{"formula": "La6Ge2PTe3", "sg": "C2/m", "xc": "r²SCAN+rVV10", "states at the Fermi level [per eV per atom]": 0.24}
{"formula": "monoclinic RhPt4In", "sg": "C2/m, No. 12", "xc": "r²SCAN", "elastic constant (C44) [GPa]": 65.0, "elastic constant (C55) [GPa]": 61.5, "elastic constant (C66) [GPa]": 94.9, "elastic constant (C15) [GPa]": 17.8, "elastic constant (C25) [GPa]": 0.8, "elastic constant (C35) [GPa]": -22.6}